{"formula": "HfN", "sg": "Fm-3m", "case": "Ni on Hf's site", "xc": "r2SCAN", "net Bader charge of nickel [e]": 0.32, "magnetic moment on the Ni atom [μ_B]": 0.0, "V_rel [Å³]": 0.0, "shortest Ni-N interatomic distance [angstrom]": 2.00, "shortest Ni-Hf interatomic distance [angstrom]": 2.58}
{"formula": "clean GaAs(001)-β2(2×4)", "case": "reaction HCl(g) → Cl* + H* (dissociative adsorption) at the two atoms of one dimer (bare As and bare As), one of the top dimers, in-plane cell area 2.55 nm²", "xc": "rev-vdW-DF2//r2SCAN+rVV10", "remark": "r2SCAN+rVV10 missed its lab check on barriers; the saddle may be that of another motion", "activation barrier from an intermediate [eV]": 1.71, "ETS relative to separated reactants [eV]": 0.53, "reverse activation energy from an intermediate [eV]": 1.12}
{"formula": "clean NiAl(110) slab", "case": "O atom (bonded to C; one of 4 alike) of intact adsorbed Cr(CO)6, surface coverage 1.08 nm⁻²", "xc": "r2SCAN ΔSCF on r2SCAN+rVV10 geometries", "remark": "its lab check passed, but had no case like this; at best metastable, as a reacted form is lower; a charge-transfer final state, so the main line may lie higher", "O 1s BE (vs. EF, one-point calibration to experiment) [eV]": 533.09}
{"formula": "dissociation of adsorbed W(CH3)6 into W(CH2)(CH3)5* and H* on Si-terminated t-WSi2(112) (tetragonal)", "xc": "r2SCAN+rVV10//rev-vdW-DF2", "remark": "this method puts whole depositions too far uphill", "ΔE_rxn (species adsorbed separately) [eV]": -1.27}